First-principles data

r²SCAN predicts that a P atom occupying an O lattice site (P_O) in alpha-Al₂O₃ (electrically neutral, paramagnetic with 1 unpaired e⁻) has a phosphorus–aluminum distance for the 2 closest aluminum neighbors of 2.11 Å, a spring constant along the P–Al axis for each of the 2 nearest Al atoms of 18.7 eV/Å², a distance from P to each of its 3rd to 4th closest Al neighbors of 2.23 Å and a P–Al bond-stretching force constant k (3rd–4th closest Al atoms) of 10.1 eV/Å².
HSE gives interstitial P in wurtzite AlN (space group P63mc) (charge -1) a distance from P to each of its 3rd to 4th closest Al neighbors of 2.48 Å and a P–Al bond-stretching force constant k (3rd–4th closest Al atoms) of 2.6 eV/Å².